DFT results

According to DFT-r2SCAN, trigonal HfZr2GeC4 (space group P3m1) has an E_f of -0.18 eV atom⁻¹. According to DFT-r2SCAN, orthorhombic Sr2ZnO3 (space group Immm) has a reciprocal of the direction-averaged inverse hole effective mass of 1.716 m_0. According to PET-MAD-S 1.6 (machine-learned potential), CuPS (space group Pnma) has a mean phonon thermal conductivity κ_ph at a temperature of 300 K of 9.098 W/m·K and a directionally averaged lattice thermal conductivity at 300 K without isotope scattering of 9.164 W/m·K. According to PET-MAD-S 1.6 (machine-learned potential), Sc2Ru3Al (space group Cmmm) has an E_f of -0.61 eV atom⁻¹. At the DFT-PBEsol level, tetragonal FrCdI2Cl (space group P4/mmm) shows a shear modulus (VRH average) of 12.43 GPa, a Young's modulus (Voigt–Reuss–Hill average) of 32.27 GPa, an ω_max(Γ) of the simulation cell of 199.6 1/cm, a Poisson's ratio (Hill) of 0.298, an isotropic aggregate V_P of 2.771 km s⁻¹ and a transverse acoustic velocity v_T in polycrystalline form of 1.485 km s⁻¹. At the DFT-PBEsol level, monoclinic Ag2PbBr4 (space group C2/m) (+0.75% equibiaxial strain in (010)) shows a cell volume per atom of 31.3 Å^3/atom. According to PET-MAD-S 1.6 (machine-learned potential), Y6WO12 (space group R-3) (+3% biaxial strain in the (11-20) plane, other dimensions held) has a strain energy E_s of 24.05 meV/atom and a half-trace of the in-plane stress tensor (compression negative) of 8.833 GPa. According to DFT-PBEsol, tetragonal TiMnPt2 (space group I4/mmm) has a cell volume per atom of 14.4 Å^3/atom. At the HISS level, rhombohedral Mg2HfTiO6 (space group R3) shows a calculated VBM–CBM gap of 6.31 eV. At the DFT-HSE06 level, rhombohedral InAl4P4As (space group R3m) (ε_[1-100] = -2%, uniaxial) shows a calculated minimum direct band gap of 2.744 eV. At the HSE06+D3(BJ) level, monoclinic Hf2GeS4Se2 (space group Cm) shows a calculated minimum direct band gap of 1.227 eV. In the lab, CoGa (Pm-3m) shows a formation enthalpy of -71 kJ/mol (B2). According to DFT-HSE06, B2 CoGa (space group Pm-3m) has an E_f of -0.06 eV atom⁻¹.